Simulation summary

Q: What does r2SCAN+rVV10 give for the reaction Si-O + H2O → Si-OH + H-O of one molecule with one Si-O bond in SiO2 (amorphous) (state: pre-reaction complex, site: one bond selected for low TS energy, length: 1.61 Å, attacked Si neighbours: 4 O, leaving O neighbours: 2 Si, bond angle at leaving O: 132°) (remark: a learned potential made the glass)?
A: The Bader charge on the attacked Si atom is 3.25 e, the QTAIM charge of the leaving O atom is -1.63 e, the QTAIM charge of the molecule's O atom is -1.23 e and the net Bader charge on the transferring H is 0.62 e.

Task: estimate the r2SCAN+rVV10 result for the reaction Si-N + NH3 → Si-NH2 + H-N of one molecule with one Si-N bond in hydrogenated amorphous silicon nitride (SiN:H) with 20% H (modelled as Si44N62H26) (at one 1.78 Å bond picked for a low transition state, with the attacked Si bonded to 1 H and 3 N, and the leaving N to 3 Si at angles of 107° and 120° to the bond, at the transition state) (remark: the glass is a bond-switching model).
Answer: Bader charge on the attacked Si atom 2.96 e, QTAIM charge of the leaving N atom -2.20 e, QTAIM charge of the molecule's N atom -1.44 e and net Bader charge on the transferring H 0.49 e

Q: What does r2SCAN+rVV10 give for the reaction Si-CH3 + NH3 → Si-NH2 + CH4 of one molecule with one Si-CH3 bond in organosilicate glass (SiCOH) with one methyl group to three Si (modelled as Si30C10O55H30) (at one 1.83 Å bond picked as typical, with the attacked Si bonded to 3 O and 1 C, and the leaving C to 3 H and 1 Si at angles of 108°, 112° and 113° to the bond, before the molecule comes) (remark: the glass is a bond-switching model)?
A: The Bader charge on the attacked Si atom is 3.15 e and the QTAIM charge of the leaving C atom is -0.74 e.

Q: What does r2SCAN+rVV10 give for the reaction Si-C + CH3OH → Si-OCH3 + H-C of one molecule with one Si-C bond in hydrogenated amorphous silicon carbon nitride (SiCN:H) with 39 at.% H (model composition Si36N22C28H54) (unreacted molecule beside one 1.92 Å bond chosen for a low-energy saddle point, where the attacked Si has 2 N and 2 C neighbours and the leaving C has 1 H and 3 Si, its other bonds lying at 93°, 102° and 146° to this one) (remark: the glass is a bond-switching model)?
A: The Bader charge on the attacked Si atom is 2.87 e, the QTAIM charge of the leaving C atom is -2.09 e, the QTAIM charge of the molecule's O atom is -1.17 e and the net Bader charge on the transferring H is 0.60 e.

Q: What does r2SCAN+rVV10 give for the reaction Si-CH3 + H2 → Si-H + CH4 of one molecule with one Si-CH3 bond in porous organosilicate glass (SiCOH) with two methyl groups to three Si (modelled as Si27C18O45H54) (at one 1.84 Å bond picked as typical, with the attacked Si bonded to 3 O and 1 C, and the leaving C to 3 H and 1 Si at angles of 111°, 111° and 111° to the bond, at the transition state) (remark: the glass is a bond-switching model; other bonds change too)?
A: The Bader charge on the attacked Si atom is 3.19 e, the QTAIM charge of the leaving C atom is -0.47 e, the net Bader charge on the reacting molecule's attacking H is -0.51 e and the net Bader charge on the transferring H is 0.10 e.

Task: estimate the r2SCAN+rVV10 result for the reaction Si-N + H2 → Si-H + H-N of one molecule with one Si-N bond in amorphous SiOCN with 11% H (modelled as Si40O40N18C10H14) (at one 1.73 Å bond picked for a low transition state, with the attacked Si bonded to 2 O, 1 N and 1 C, and the leaving N to 3 Si at angles of 107° and 135° to the bond, with the molecule beside it, before it reacts) (remark: the glass is a bond-switching model).
Answer: Bader charge on the attacked Si atom 3.08 e, QTAIM charge of the leaving N atom -2.31 e, net Bader charge on the reacting molecule's attacking H -0.01 e and net Bader charge on the transferring H 0.01 e

Task: estimate the r2SCAN+rVV10 result for the reaction Si-O + HF → Si-F + H-O of one molecule with one Si-O bond in amorphous Si4O5N2 (at one 1.64 Å bond picked for a low transition state, with the attacked Si bonded to 3 O and 1 N, and the leaving O to 2 Si at an angle of 94° to the bond, at the transition state) (remark: a learned potential made the glass).
Answer: Bader charge on the attacked Si atom 3.21 e, QTAIM charge of the leaving O atom -1.56 e, QTAIM charge of the molecule's F atom -0.79 e and net Bader charge on the transferring H 0.69 e

Q: What does r2SCAN+rVV10 give for the reaction Si-O + H2O → Si-OH + H-O of one molecule with one Si-O bond in amorphous Zn2SiO4 (at one 1.65 Å bond picked as typical, with the attacked Si bonded to 4 O, and the leaving O to 1 Si and 2 Zn at angles of 117° and 134° to the bond, before the molecule comes) (remark: a learned potential made the glass)?
A: The Bader charge on the attacked Si atom is 3.22 e and the QTAIM charge of the leaving O atom is -1.47 e.

Q: What does r2SCAN+rVV10 give for the reaction Si-C + HCl → Si-Cl + H-C of one molecule with one Si-C bond in organosilicate glass (SiCOH) with 25% of the bridging O atoms replaced by CH2 (Si32C16O48H32 supercell) (at one 1.9 Å bond picked for a low product, with the attacked Si bonded to 1 O and 3 C, and the leaving C to 2 H and 2 Si at angles of 108°, 109° and 117° to the bond, before the molecule comes) (remark: the glass is a bond-switching model)?
A: The Bader charge on the attacked Si atom is 2.91 e and the QTAIM charge of the leaving C atom is -1.39 e.

Q: What does r2SCAN+rVV10 give for the reaction Si-C + NH3 → Si-NH2 + H-C of one molecule with one Si-C bond in hydrogen-free silicon oxycarbide glass with 9 atomic percent carbon (simulated as Si42C10O64) (at one 1.89 Å bond picked as typical, with the attacked Si bonded to 2 O and 2 C, and the leaving C to 4 Si at angles of 84°, 103° and 112° to the bond, before the molecule comes) (remark: the glass is a bond-switching model)?
A: The Bader charge on the attacked Si atom is 3.01 e and the QTAIM charge of the leaving C atom is -2.68 e.

Task: estimate the r2SCAN+rVV10 result for the reaction Si-O + H2O → Si-OH + H-O of one molecule with one Si-O bond in MgSiO3 (amorphous) (at one 1.55 Å bond picked for a low transition state, with the attacked Si bonded to 4 O, and the leaving O to 1 Si and 1 Mg at an angle of 151° to the bond, with the molecule beside it, before it reacts) (remark: a learned potential made the glass; other bonds change too).
Answer: Bader charge on the attacked Si atom 3.22 e, QTAIM charge of the leaving O atom -1.58 e, QTAIM charge of the molecule's O atom -1.39 e and net Bader charge on the transferring H 0.66 e

Q: What does r2SCAN+rVV10 give for the reaction Si-H + H2 → Si-H + H2 of one molecule with one Si-H bond in amorphous SiC:H dielectric whose H atomic fraction is 42% (represented by Si40C44H60) (at one 1.48 Å bond picked as typical, with the attacked Si bonded to H at 1.48, C at 1.85, C at 1.87 and C at 1.89 Å, and the leaving H to 1 Si, in the product) (remark: the glass is a bond-switching model)?
A: The Bader charge on the attacked Si atom is 2.75 e and the net Bader charge on the reacting molecule's attacking H is -0.66 e.

Q: What does r2SCAN+rVV10 give for the reaction Si-O + HBr → Si-Br + H-O of one molecule with one Si-O bond in phosphosilicate glass (P/Si molar ratio 0.125, simulated as Si32P4O74) (local environment of one typical 1.61 Å bond before the molecule approaches: 4 O around the attacked Si, 2 Si around the departing O, with a 158° bond angle at the latter) (remark: the glass is a bond-switching model)?
A: The Bader charge on the attacked Si atom is 3.27 e and the QTAIM charge of the leaving O atom is -1.64 e.

Task: estimate the r2SCAN+rVV10 result for the reaction Si-F + HBr → Si-Br + HF of one molecule with one Si-F bond in fluorine-doped silicate glass (SiOF) with 7 at% F (Si36F8O68 supercell) (at one 1.58 Å bond picked for a low product, with the attacked Si bonded to 1 F and 3 O, and the leaving F to 1 Si, before the molecule comes) (remark: the glass is a bond-switching model).
Answer: Bader charge on the attacked Si atom 3.28 e and QTAIM charge of the leaving F atom -0.84 e

Q: What does r2SCAN+rVV10 give for the reaction Si-CH3 + NH3 → Si-NH2 + CH4 of one molecule with one Si-CH3 bond in carbon-doped oxide (SiCOH) with one CH3 per Si (amorphous Si22C22O33H66 model) (transition state for one representative 1.84 Å Si–C bond, attacked Si coordinated by 3 O and 1 C, leaving C by 3 H and 1 Si at 109°, 111° and 113° to that bond) (remark: the glass is a bond-switching model)?
A: The Bader charge on the attacked Si atom is 3.16 e, the QTAIM charge of the leaving C atom is -0.47 e, the QTAIM charge of the molecule's N atom is -1.49 e and the net Bader charge on the transferring H is 0.49 e.

Task: estimate the r2SCAN+rVV10 result for the reaction Si-N + H2O → Si-OH + H-N of one molecule with one Si-N bond in SiBCN glass (H atomic fraction 8%, model stoichiometry Si28B24N54C8H10) (transition state at one 1.84 Å bond chosen for its low TS energy, attacked Si coordinated by 4 N, leaving N by 3 Si at 108° and 129° to that bond) (remark: the glass is a bond-switching model).
Answer: Bader charge on the attacked Si atom 3.03 e, QTAIM charge of the leaving N atom -2.18 e, QTAIM charge of the molecule's O atom -1.38 e and net Bader charge on the transferring H 0.66 e